formula; space group; system; functional; change in volume [%]
NiCo2RuSi8; P4/mmm, No. 123; under an applied pressure of 6 GPa; DFT-PBEsol; -3.001
ScIn2GaO6; P-6m2; at 8 GPa; DFT-PBE; -4.475
body-centered tetragonal ZnO; -; under an applied pressure of 4.5 GPa; DFT-PBEsol; -3.246
Cs2NaInI6; P4/mmm; at 1.5 GPa; DFT-PBEsol; -8.280
GeZnSSe; P-6m2, No. 187; under an applied pressure of 1.5 GPa; rev-vdW-DF2; -5.915
SnTiPb2O6; P4/mmm, No. 123; under an applied pressure of 5 GPa; DFT-PBEsol; -2.648
TiZrSr2O6; I4/m, No. 87; under an applied pressure of 6 GPa; DFT-PBE; -3.532
PbCdMnFe; P4mm, No. 99; under an applied pressure of 4.5 GPa; DFT-PBEsol; -4.845
Mo2PS2; R-3m; at 3 GPa; PBE+D3(BJ); -3.457
MoReS2Te2; P-6m2; at 4.5 GPa; PBE+D3(BJ); -6.822
PbSnSr2O6; P4/mmm, No. 123; under an applied pressure of 4 GPa; DFT-PBE; -3.000
Ni4GeSi; P-6m2, No. 187; under an applied pressure of 9 GPa; DFT-PBE; -4.239
CsLiCoF4; P4/mmm; at 1.5 GPa; DFT-r2SCAN; -3.578
ScNbO4; P-4m2; at 4 GPa; DFT-PBE; -2.345
ZnSiN2; P3m1; at 6 GPa; DFT-PBE; -3.248
Na2PbSnO4; P-6m2; at 2.5 GPa; DFT-PBE; -3.731